Compound, Case, Theory, Remark, Result
"bare Ge(100), with buckled dimers (p(2×2))", "C atom (in C2H5; bonded to 3 H and C) of reacted AlEt3 (split into C4H10Al (on Ge) and C2H5 (on Ge)), coverage 0.78 per nm²", HSE06 ΔSCF on r2SCAN+rVV10 geometries, not checked against measurements; other products may be lower, EB(C 1s) − EB(C 1s of C bonded to 3 H and C in gaseous AlEt3) -1.12 eV
amorphous InGaZnO4 with 6.9 OH groups/nm², "surface Ga atom (bonded to 3 O, and to N of the adsorbate; 0.9 Å below the adsorbate-free surface's top heavy atom) beside reacted Hf(NEtMe)4 (turned into C12H33HfN4 (with H from the slab, on Ga and O)), adsorbed at an areal density of 0.43/nm²", HSE06 ΔSCF on r2SCAN+rVV10 geometries, "its lab check passed, but had no case like this; one small patch, and a learned potential made the glass; the surface is metastable, as it has a lower form; its calibration, in a metal, may not carry over; other products may be lower", "Ga 2p3/2 core-level binding energy (CLBE, from the surface's pre-adsorption vacuum level, aligned to one measured peak) 1122.05 eV"
bare Pt(111), "ordered monolayer of the carboxylic acid C13H23F3O2 (R-COOH → RCOO* + ½ H2, R = 12,12,12-trifluorododecyl), 5 molecules per nm², 1 per cell", optB88-vdW on rev-vdW-DF2 geometries, this kind of calculation missed its lab check; such changes were mostly too negative; noisy by about 0.05 eV, coating-induced work function change -0.27 eV
"aqueous In(OH)2(H2O)-NH2 + HCl reaction (In–N cleavage, InN cluster model)", "reactants plus 3 explicit H2O, preformed etchant complex conc. 1 M, incoming group attaches to the metal first", LC-ωPBE-D3(BJ)/SMD//B3LYP-D4, "this method missed its lab check; the metal has fewer neighbors than in many solids, so may react far more easily than its film; the metal may hold too few waters; ωB97M-V's barriers on metals are below measured ones", Gibbs energy of activation at 25 °C taken as the largest increase from the reactants or any preceding minimum 50.9 kJ/mol; log10 of the reaction rate per bond in 1/s from the Eyring equation at 25 °C with the preassociated etchant complex at 1 M 3.9
reaction Ir(EtCp)(CO)2* → Ir(EtCp)(CO)* + CO* on Ir(111) precovered with 5.6 NH per nm², slab area 1.61 × 10⁻¹⁴ cm² per cell, harmonic transition-state theory on optB88-vdW//rev-vdW-DF2, "the same calculation in rev-vdW-DF2 missed its lab check on clean surfaces' barriers; the layer has a lower arrangement that the search missed; the barrier may be too high, as the path starts above the reactants' lowest state; the layer rearranges into a higher form than its reference, and a lower one may exist; the search may have missed a lower arrangement of the layer; may be too fast, as any rise to the separated fragments isn't counted", "log10 of the reactive sticking coefficient at 300 °C, neglecting site blocking by the layer 0.0"
Ga1 N1, "complex formed by a substitutional P impurity at the N site and a missing N atom, overall spin moment 0 μB when the defect charge is +1, 1 μB when it is 0, metastable arrangement when it is +1", HSE06, such values missed their lab check, emission linewidth at 0 K for hole capture by the 0 charge state 0.39 eV
amorphous HfO2 with 6.7 OH/nm², "band of the bend of OH bonded to Hf (mixed with the bend of OH bonded to two Hf; Hf-O stretch of OH bonded to two Hf; the lower in wavenumber of 2 such; one mode per cell), computational cell 1.2 nm² in area", rev-vdW-DF2, "such values missed their lab check in r2SCAN+rVV10; one small patch, and a learned potential made the glass", ω_harm 521 1/cm
amorphous oxide of In and Ga in the atomic ratio 1:5, "O atom (bonded to 4 Ga; 3.44 Å from the defect) at interstitial H (charge -1; as a hydroxyl; nearest metals Ga at 2.4 Å, Ga at 2.5 Å, Ga at 2.5 Å, Ga at 2.7 Å and Ga at 2.8 Å)", HSE06 on r2SCAN geometries, "such values missed their lab check; a learned potential made the glass; metals trap two of the electrons, and in HSE06 such forms are almost never as stable as charge +1", electric quadrupole coupling constant C_Q of the O-17 nucleus -2.92 MHz
Rh atom dissolved interstitially in amorphous TiSi2O6, "-1 charge state, Fermi level at the middle of the gap, averaged over supercells using the most stable site in each", DD-PBE0 on r2SCAN geometries, not checked against measurements; a learned potential made the glass, dissolution energy with respect to a free Rh atom 0.31 eV
argutite (GeO2), "substitutional vanadium impurity at the Ge site, M_tot = 0 μ_B at q = +1, M_tot = 1 μ_B at q = 0", r2SCAN, -, configuration-coordinate difference ΔQ between the q = +1 and q = 0 equilibrium geometries 1.01 amu^½ Å; ΔR_max between charge states +1 and 0 0.06 Å
"cleavage of the Si-N bond of SiF2-NH in ring SiF2NH(SiH2NH)2, a cluster model of silicon nitride, by HF plus H3O⁺ in water", "3 extra explicit H2O, [preassociated etchant] = 1 M, associative mechanism", ωB97M-V/SMD//B3LYP-D4, this method missed its lab check; the change with temperature is unreliable; ωB97M-V's Si-N barriers are far below those from measured etch rates, Gibbs energy of activation at 80 °C taken as the largest increase from the reactants or any preceding minimum 33.4 kJ/mol; log10 of the reaction rate per bond in 1/s from the Eyring equation at 80 °C with the preassociated etchant complex at 1 M 7.9
clean InN(0001)-2×2 with In adatoms, "reaction C3H8(g) → CH(CH3)2* + H* (dissociative adsorption; CH(CH3)2 goes to the In adatom and H to the In rest atom) at an adatom and the nearest rest atom (bare In and bare In), 1.30 nm² cell", HSE06-D3(BJ)//r2SCAN+rVV10, not checked against measurements; its electronic state is in doubt; the path was followed in a higher electronic state; the surface has already gained unpaired spins, reactant adsorption energy (negative if bound) -0.54 eV
OH-terminated α-cristobalite SiO2(101) with 4.9 single Si-OH groups per nm², "band of the O-H stretch of weakly hydrogen-bonded OH bonded to Si (one mode per cell) at the reacting site before the step O-HfCl3* + H2 → O-HfHCl2* + HCl (earlier: HfCl4 binds at O-H and loses Cl as HCl), computational cell 1.6 nm² in area", PBEsol, "not checked against measurements; rough, from few k-points", per-cell infrared absorption intensity summed over x and y in the surface plane 220 km/mol
clean Ta(110) single-crystal surface, "ordered monolayer of the alcohol C8H18O (R-OH → RO* + ½ H2, R = octyl), molecules packed at 5.21 per nm², 2 to a cell", optB88-vdW on rev-vdW-DF2 geometries, not checked against measurements; noisy by about 0.05 eV, Φ_bare 4.99 eV
otherwise H-covered Ge(001)-2×1, "reaction SiHCl3(g) → SiHCl2* + Cl* (dissociative adsorption; SiHCl2 goes to the Ge atom and Cl to the Sn atom) at the two atoms of one dimer (bare Ge and bare Sn), 2.56 nm² cell", r2SCAN+rVV10, -, "R(Si-Ge) in the transition-state geometry, new bond 2.73 Å; R(Cl-Sn) in the transition-state geometry, new bond 2.72 Å; transition-state interatomic distance of the Si–Cl bond broken in the reaction 2.21 Å; lower bound on the magnitude of the imaginary frequency at the transition state 44 1/cm"
H-capped 4H-SiC(000-1) with 1.0 H per nm² swapped for F (one H on every top C before exchange), "reaction H(surface) + HF(g) → F(surface) + H2(g), periodic surface cell, 0.98 nm² in area", HSE06//r2SCAN+rVV10, r2SCAN+rVV10 missed its lab check on metals; on the hexagonally stacked one of this polytype's two terraces, mean reaction energy between zero coverage and this coverage 1.58 eV